Computed values

Mo2CH (P-3m1, #164) was studied in r2SCAN, where its mass density equals 8.79 g cm⁻³, its energy relative to competing phases equals 201 meV per atom, its crystal binding energy relative to isolated atoms equals 5.26 eV/atom and its DOS at EF equals 0.55 per eV per atom.
Within r2SCAN, VMoO5F (P21, #4) is found to have a shear modulus μ of 31 GPa and a Young's modulus of 71 GPa.
CsHgScTe3 (Cmcm, #63) was studied in r2SCAN, where its mass density equals 5.84 g cm⁻³, its energy relative to competing phases equals 11 meV per atom and its crystal binding energy relative to isolated atoms equals 3.05 eV/atom.
Within r2SCAN, ordered MgHf0.5Zr1.5N3 (10-14) (P3m1, #156) is found to have a surface energy σ of 1.87 J m⁻².
Within r2SCAN, Ni8Pt (011) (Immm, #71) is found to have a surface energy σ of 1.88 J m⁻².
Within r2SCAN+U, ZnNi4O5 (R-3m, #166) is found to have a volume per atom of 9.3 Å³ per atom.
scheelite LiYF4 was studied in r2SCAN, where its formation energy equals -4.06 eV/atom.
ReB2-type RuB2 was studied in HSE06+D3, where its formation energy equals -0.36 eV/atom.